Computed values

Ge5Si3C6 [Cm], Sb substituting for Ge (site 4 of 5), 1 in 15 / SevenNet-l3i5 (machine-learned potential) / substitutional energy 0.58 eV
CaPd2NiGa4 [R-3m] / PET-OMat-S (machine-learned potential) / incompressibility 75 GPa
Hf4ZrCu [P4/mmm], Ti substituting for Zr, 1 in 4 / r2SCAN / length of lattice vector a 3.141 Å / cell parameter along the c axis 12.35 Å / average distance from the dopant site to its 12 nearest neighbors 3.164 Å / per-atom volume change ΔV/V0 -1.135 %
VPtSSe3 [Cm], free-standing 2D crystal, 2 layers / rVV10 / energy of cleavage 0.47 J m-2